Calculated properties

With BEEF-vdW, we obtain for TiRhAl2 (P-6m2) a density of states within about 0.2 eV of the Fermi level of 0.868 states/eV per atom and a mean Fermi velocity of 3.154 10⁵ m/s.
With MS1, we obtain for RhPdNi2Ge2 (P4mm) a density of states within about 0.2 eV of the Fermi level of 0.377 states/eV per atom.